* NaLiSb2F12 (R-3m), +0.8% biaxial strain in the (10-10) plane: PET-OMat-S (machine-learned potential) mean atomic volume 17 Å^3/atom